Simulation summary

Task: estimate the GGA-PBEsol result for Ni4GeSi3 (space group R3).
Answer: density of states within about 0.4 eV of the Fermi level 0.381 states/eV per atom

Task: estimate the WC result for AuCd3 (space group Pm-3m).
Answer: density of states within about 0.4 eV of the Fermi level 0.246 states/eV per atom

Task: estimate the LDA result for the (110) surface of CsCl-type MgRh (space group Pm-3m) (11.0 Å film) (remark: doubtful: it includes the strain energy of another functional's geometry).
Answer: surface energy 1.84 J/m²

Task: estimate the r2SCAN+rVV10 result for a neutral Se vacancy defect in Cd2SSe (space group P-4m2) (pure-element reservoirs, 32-atom supercell).
Answer: formation energy 3.07 eV

Q: What does HSE06@PBE give for SnGeSi2O8 (space group Pm)?
A: The theoretical band gap is 4.20 eV.

Task: estimate the GGA-PBEsol result for the (101) surface plane of ZrO2 (space group P4_2/nmc) (11.8 Å thick layer).
Answer: mean distance to the nearest neighbour 2.070 Å, distance between the film's outermost nuclei 10.45 Å and shortest distance between two atoms 2.042 Å

Q: What does PET-OMat-S (machine-learned potential) give for MgCdZn2S4 (space group Cm)?
A: The formation energy is -0.91 eV per atom.

Q: What does PW91 give for the (11-20) surface plane of InBNP (space group P3m1) (10.1 Å thick layer)?
A: The electron affinity is 4.22 eV.

Task: estimate the PET-OMat-S (machine-learned potential) result for Ru2Ni2Cu (space group C2/m).
Answer: bulk modulus 204 GPa

Task: estimate the r²SCAN result for the (10-10) surface plane of CaGa2 (space group P6_3/mmc) (3.8 Å thick layer).
Answer: mean distance to the nearest neighbour 2.639 Å, distance between the film's outermost nuclei 2.033 Å and shortest distance between two atoms 2.376 Å

Q: What does GGA-PBEsol give for Zn4Se2STe (space group Pm)?
A: The theoretical band gap is 0.71 eV.

Q: What does HSE give for B2SbAs (space group P-4m2)?
A: The theoretical band gap is 1.48 eV.

Task: estimate the revPBE+D3(BJ) result for the (11-20) surface of In2PSb (space group P3m1) (4.4 Å film) (remark: doubtful: it includes the strain energy of another functional's geometry).
Answer: surface energy 0.56 J/m²

Task: estimate the r²SCAN result for MgCdIn4S8 (space group F-43m).
Answer: volume 22.9 Å³ per atom

Task: estimate the PET-OMAD-S (machine-learned potential) result for Cu6Br5Cl (space group P31m).
Answer: transverse speed of sound in a polycrystal 1.389 km/s and elastic Debye temperature 169.3 K

Q: What does GGA-PBEsol give for HfNiGe2 (space group Pmn2_1)?
A: The formation energy is -0.43 eV per atom.